Calculated properties

Within MACE-MPA-0 (machine-learned potential), CuCo<sub>5</sub> (Cmmm, no. 65) is found to have a volume of 11.1 Å^3/atom.